Calculated properties

clean Cu(111), hydridodimethylaluminium adsorbed on a full inhibitor layer of aniline (bound by aniline → C6H6N* + ½ H2; 5.4 per nm²), simulation cell cross-section 1.48 nm²
functional: r2SCAN+rVV10
remark: not checked against measurements
ΔE_ads for the molecularly adsorbed state (negative = stable): -0.43 eV

amorphous HfO2 with 6.7 F per nm², tricarbonyl(trimethylenemethane)ruthenium adsorbed, 1.19 nm² cell
functional: rev-vdW-DF2//r2SCAN+rVV10
remark: not checked against measurements; one patch of a glass that a learned potential made; the slab has a lower form
ΔE_ads for the molecularly adsorbed state (negative = stable): -0.80 eV

clean W(110), MoCl5 adsorbed on a full inhibitor layer of butylsilane (bound by SiH3(nBu) → SiC4H11* + ½ H2; 4.7 per nm²), less one molecule per cell,, simulation cell cross-section 1.48 nm²
functional: optB88-vdW//r2SCAN+rVV10
remark: not checked against measurements; the adsorbed precursor is ionized, so this holds only at about one per cell; the reference layer relaxed to a lower form
ΔE_ads for the molecularly adsorbed state (negative = stable): -2.02 eV

bare TiN(100), (1,3-cyclohexadiene)(p-cymene)ruthenium adsorbed on a full inhibitor layer of aniline (bound by aniline → C6H6N* + ½ H2; 4.5 per nm²), less one molecule per cell,, 1.78 nm² cell
functional: optB88-vdW//r2SCAN+rVV10
remark: not checked against measurements; its electronic state is in doubt
ΔE_ads for the molecularly adsorbed state (negative = stable): -1.17 eV

amorphous SiO₂ with 4.1 × 10¹⁴ F atoms/cm², MoOCl4 adsorbed, simulation cell cross-section 1.45 nm²
functional: optB88-vdW//r2SCAN+rVV10
remark: not checked against measurements; one patch of a glass that a learned potential made; the slab has a lower form
ΔE_ads for the molecularly adsorbed state (negative = stable): -0.86 eV

H/Si(100)-(2×1) at one H per dimer atom, bis(acetylacetonato)dioxomolybdenum adsorbed, simulation cell cross-section 2.36 nm²
functional: optB88-vdW//r2SCAN+rVV10
remark: not checked against measurements
ΔE_ads for the molecularly adsorbed state (negative = stable): -1.01 eV

amorphous Ta₂O₅ with 4.7 OH/nm² after O-H* + Ru(cymene)(chd) → O-Ru(cymene)(chd·H)*, H2 adsorbed, simulation cell cross-section 1.27 nm²
functional: ωB97M-V//r2SCAN+rVV10
remark: not checked against measurements; one patch of a glass that a learned potential made; the slab has a lower form
ΔE_ads for the molecularly adsorbed state (negative = stable): -0.16 eV

Mo(110), with half a layer of O in threefold hollows (2×1), HfCl4 adsorbed on a full inhibitor layer of (dimethylamino)trimethylsilane (bound by SiMe3(NMe2) → SiC3H9* + C2H6N*; 1.1 per nm²), less one molecule per cell,, 1.82 nm² cell
functional: optB88-vdW//r2SCAN+rVV10
remark: not checked against measurements
ΔE_ads for the molecularly adsorbed state (negative = stable): -2.33 eV

clean Ru(0001), bis(cyclopentadienyl)dimethylhafnium adsorbed on a full inhibitor layer of (dimethylamino)trimethylsilane (bound by SiMe3(NMe2) → SiC5H14N* + ½ H2; 1.9 per nm²), simulation cell cross-section 1.57 nm²
functional: optB88-vdW//r2SCAN+rVV10
remark: not checked against measurements
ΔE_ads for the molecularly adsorbed state (negative = stable): -0.76 eV

Cl/Si₀.₅Ge₀.₅(100)-(2×1) (two Cl per dimer, one on each atom), Si3H8 adsorbed, simulation cell cross-section 1.22 nm²
functional: r2SCAN+rVV10
remark: not checked against measurements; one random arrangement of the alloy
ΔE_ads for the molecularly adsorbed state (negative = stable): -0.32 eV

clean Co(0001), tetrakis(dimethylamido)hafnium adsorbed on a full inhibitor layer of butanal (bound by butanal → C4H7O* + ½ H2; 6.1 per nm²), simulation cell cross-section 1.47 nm²
functional: r2SCAN+rVV10
remark: not checked against measurements
ΔE_ads for the molecularly adsorbed state (negative = stable): -0.58 eV

amorphous TiO2 with 4.1 OH per nm², carrying the product of O-H* + Ru(acac)3 → O-Ru(acac)2* + Hacac, H2 adsorbed, simulation cell cross-section 1.46 nm²
functional: rev-vdW-DF2//r2SCAN+rVV10
remark: not checked against measurements; one patch of a glass that a learned potential made; the precursor's own reaction is doubtful
ΔE_ads for the molecularly adsorbed state (negative = stable): -0.10 eV